Computed values

## bimolecular gas-phase exchange Al(CH3)2Cl + AlH3 → AlH(CH3)Cl + AlH2(CH3)
ωB97X-D3(BJ) results
reaction entropy at 298 K and 1 bar: 21.5 J/(mol K)
zero-point contribution to the reaction enthalpy: 1.5 kJ/mol

## gas-phase reaction Hf(MeCp)2(CH3)2 + Si(O)(OSiH3)2 → Hf(OSi(CH3)(OSiH3)2)(MeCp)2(CH3), second reactant: a molecular model of a silanone, which is an Si=O; surface modeled: silica
ωB97X-D3(BJ) results
reaction entropy at 298 K and 1 bar: -199.6 J/(mol K)
zero-point contribution to the reaction enthalpy: 10.6 kJ/mol

## gas-phase formation of In(SiH3)(CH3)2 and SiH3CH3 from In(CH3)3 and Si2H6 by silylation
ωB97X-D3(BJ) results
reaction entropy at 298 K and 1 bar: 0.6 J/(mol K)
zero-point contribution to the reaction enthalpy: 3.5 kJ/mol

## the gas-phase silylation RhCl(CO)2 + Si2H6 → Rh(SiH3)(CO)2 + SiH3Cl
ωB97X-D3(BJ) results
reaction entropy at 298 K and 1 bar: 0.6 J/(mol K)
zero-point contribution to the reaction enthalpy: 1.7 kJ/mol

## gas-phase reaction Hf(CH3O)(MeCp)2(CH3) + C6H5OH → Hf(OC6H5)(CH3O)(MeCp)(CH3) + MeCpH, second reactant: a molecular model of a phenolic hydroxyl; surface modeled: an oxidised carbon mask, or a resist; MeCpH: 1-methylcyclopentadiene
ωB97X-D3(BJ) results
reaction entropy at 298 K and 1 bar: 35.1 J/(mol K)
zero-point contribution to the reaction enthalpy: -8.4 kJ/mol

## gas-phase reaction SiCl(CH3)3 + Si(NH2)(OSiH3)3 → Si(CH3)3(NHSi(OSiH3)3) + HCl, second reactant: a molecular model of an amino group on oxide; surface modeled: silicon oxynitride
ωB97X-D3(BJ) results
reaction entropy at 298 K and 1 bar: -42.7 J/(mol K)
zero-point contribution to the reaction enthalpy: -9.6 kJ/mol

## bimolecular gas-phase exchange Ga(C2H5)3 + AlH3 → GaH(C2H5)2 + AlH2(C2H5)
ωB97X-D3(BJ) results
reaction entropy at 298 K and 1 bar: 35.4 J/(mol K)
zero-point contribution to the reaction enthalpy: 2.2 kJ/mol

## the gas-phase ligand exchange Hf(CH3O)4 + Al(CH3)3 → Hf(CH3O)3(CH3) + Al(CH3O)(CH3)2
ωB97X-D3(BJ) results
reaction entropy at 298 K and 1 bar: 14.6 J/(mol K)
zero-point contribution to the reaction enthalpy: 1.9 kJ/mol

## abstraction reaction TaCl5 + SiCl3 → TaCl4 + SiCl4 in the gas phase
ωB97X-D3(BJ) results
reaction entropy at 298 K and 1 bar: -3.9 J/(mol K)
zero-point contribution to the reaction enthalpy: 1.4 kJ/mol

## gas-phase silylation Ir(EtCp)(chd) + SiH4 → Ir(SiH3)(chd) + EtCpH, EtCpH: 1-ethylcyclopentadiene, chd: 1,3-cyclohexadiene
ωB97X-D3(BJ) results
reaction entropy at 298 K and 1 bar: 61.0 J/(mol K)
zero-point contribution to the reaction enthalpy: 3.2 kJ/mol

## gas-phase protolysis MoO2Br2 + (CH3)3CNH2 → MoO2((CH3)3CNH)Br + HBr
ωB97X-D3(BJ) results
reaction entropy at 298 K and 1 bar: -25.1 J/(mol K)
zero-point contribution to the reaction enthalpy: -12.5 kJ/mol

## gas-phase reaction Ru(dmbd)(CO)2 + C6H5OH → RuH(OC6H5)(dmbd)(CO)2, second reactant: a molecular model of a phenolic hydroxyl; surface modeled: an oxidised carbon mask, or a resist; dmbd: 2,3-dimethylbutadiene
ωB97X-D3(BJ) (ωB97X-V for some structures) results
reaction entropy at 298 K and 1 bar: -176.2 J/(mol K)
zero-point contribution to the reaction enthalpy: -6.3 kJ/mol

## gas-phase silylation Ir(MeCp)(cod) + SiH4 → Ir(SiH3)(cod) + MeCpH, MeCpH: 1-methylcyclopentadiene, cod: 1,5-cyclooctadiene
ωB97X-D3(BJ) results
reaction entropy at 298 K and 1 bar: 64.3 J/(mol K)
zero-point contribution to the reaction enthalpy: 2.4 kJ/mol

## gas-phase ligand exchange SiH3N(CH3)2 + AlI3 → SiH3I + Al(N(CH3)2)I2
ωB97X-D3(BJ) results
reaction entropy at 298 K and 1 bar: -9.0 J/(mol K)
zero-point contribution to the reaction enthalpy: -0.2 kJ/mol

## gas-phase reaction MoO2Br2 + cyclo[NHSiH2NHSiH2] → MoO(cyclo[NSiH2NHSiH2])(OH)Br2, second reactant: a molecular model of a silazane ring of two Si; surface modeled: silicon nitride
ωB97X-D3(BJ) results
remark: a structure keeps a stray imaginary mode
reaction entropy at 298 K and 1 bar: -163.8 J/(mol K)
zero-point contribution to the reaction enthalpy: 4.1 kJ/mol

## the gas-phase ligand exchange AlH(CH3)2 + SiH2Cl2 → Al(CH3)2Cl + SiH3Cl
ωB97X-D3(BJ) results
reaction entropy at 298 K and 1 bar: -4.0 J/(mol K)
zero-point contribution to the reaction enthalpy: 3.2 kJ/mol

## bimolecular gas-phase exchange TiI4 + SiH2Cl2 → TiHI3 + SiHCl2I
ωB97X-D3(BJ) results
reaction entropy at 298 K and 1 bar: 31.3 J/(mol K)
zero-point contribution to the reaction enthalpy: -4.8 kJ/mol

## oxidative addition reaction RhCl(CO)2 + SiH4 → RhH(SiH3)Cl(CO)2 in the gas phase
ωB97X-D3(BJ) results
reaction entropy at 298 K and 1 bar: -140.4 J/(mol K)
zero-point contribution to the reaction enthalpy: 6.4 kJ/mol

## the gas-phase ligand exchange MoF6 + AlI3 → MoF5I + AlFI2
ωB97X-D3(BJ) results
reaction entropy at 298 K and 1 bar: 28.5 J/(mol K)
zero-point contribution to the reaction enthalpy: -1.4 kJ/mol

## gas-phase reaction Si(CH3)3(NHSi(CH3)3) + SiH3OH → Si(CH3)3(OSiH3) + Si(CH3)3(NH2), second reactant: a molecular model of a lone silanol, in its smallest model; surface modeled: silica
ωB97X-D3(BJ) results
reaction entropy at 298 K and 1 bar: 29.7 J/(mol K)
zero-point contribution to the reaction enthalpy: 1.3 kJ/mol

## bimolecular gas-phase exchange CuCl + SiH2Cl2 → CuH + SiHCl3
ωB97X-D3(BJ) results
reaction entropy at 298 K and 1 bar: -13.9 J/(mol K)
zero-point contribution to the reaction enthalpy: -7.9 kJ/mol

## protonolysis reaction BBr3(g) + HI(g) → BBr2I(g) + HBr(g)
ωB97X-D3(BJ) results
reaction entropy at 298 K and 1 bar: 9.3 J/(mol K)
zero-point contribution to the reaction enthalpy: 0.9 kJ/mol

## oxidative addition reaction RhCl(CO) + SiH2Cl2 → Rh(SiH2Cl)Cl2(CO) in the gas phase
ωB97X-D3(BJ) results
reaction entropy at 298 K and 1 bar: -161.1 J/(mol K)
zero-point contribution to the reaction enthalpy: 4.1 kJ/mol

## the gas-phase protolysis Cu(Me-amd) + HI → CuI + HMe-amd, HMe-amd: N,N'-dimethylacetamidine, Me-amd: N,N'-dimethylacetamidinate
ωB97X-D3(BJ) results
reaction entropy at 298 K and 1 bar: 13.0 J/(mol K)
zero-point contribution to the reaction enthalpy: 17.9 kJ/mol

## the gas-phase protolysis Rh(acac)3 + CH3OH → Rh(CH3O)(acac)2 + Hacac, Hacac: acetylacetone (enol), acac: acetylacetonate
ωB97X-D3(BJ) results
reaction entropy at 298 K and 1 bar: 45.2 J/(mol K)
zero-point contribution to the reaction enthalpy: -1.3 kJ/mol

## bimolecular gas-phase exchange Al(CH3)2Cl + Si2H6 → AlH(CH3)Cl + CH3SiH2SiH3
ωB97X-D3(BJ) results
reaction entropy at 298 K and 1 bar: 10.8 J/(mol K)
zero-point contribution to the reaction enthalpy: 1.3 kJ/mol

## bimolecular gas-phase exchange MoO2F2 + Si2H6 → MoH(O)2F + SiH3SiH2F
ωB97X-D3(BJ) results
reaction entropy at 298 K and 1 bar: 23.7 J/(mol K)
zero-point contribution to the reaction enthalpy: 0.3 kJ/mol

## the gas-phase insertion MoOCl4 + SiH2 → MoO(SiH2Cl)Cl3
ωB97X-D3(BJ) results
remark: a species has a lower, rearranged form
reaction entropy at 298 K and 1 bar: -150.1 J/(mol K)
zero-point contribution to the reaction enthalpy: 18.0 kJ/mol

## protonolysis reaction NbF5(g) + H2O2(g) → Nb(OOH)F4(g) + HF(g)
ωB97X-D3(BJ) results
reaction entropy at 298 K and 1 bar: -20.6 J/(mol K)
zero-point contribution to the reaction enthalpy: -2.7 kJ/mol

## the gas-phase silylation YCl3 + Si2H6 → Y(SiH3)Cl2 + SiH3Cl
ωB97X-D3(BJ) results
reaction entropy at 298 K and 1 bar: 25.9 J/(mol K)
zero-point contribution to the reaction enthalpy: -1.6 kJ/mol

## MoOCl3 + SiH2 → MoO(SiH2Cl)Cl2 (insertion, gas phase)
ωB97X-D3(BJ) results
reaction entropy at 298 K and 1 bar: -156.3 J/(mol K)
zero-point contribution to the reaction enthalpy: 17.0 kJ/mol

## the gas-phase silylation NiCl2 + SiH4 → Ni(SiH3)Cl + HCl
ωB97X-D3(BJ) results
reaction entropy at 298 K and 1 bar: 33.1 J/(mol K)
zero-point contribution to the reaction enthalpy: -4.1 kJ/mol